## Fe6MgSn6 (P6/mmm)
DFT-r2SCAN results
mean Mg Bader volume: 6.5 Å³
mean Fe Bader volume: 13.6 Å³
mean Sn Bader volume: 22.5 Å³

## InMgSe3Y (Cmcm)
r²SCAN+rVV10 results
mean Y Bader volume: 15.2 Å³
mean Mg Bader volume: 6.2 Å³
mean In Bader volume: 29.7 Å³
mean Se Bader volume: 37.3 Å³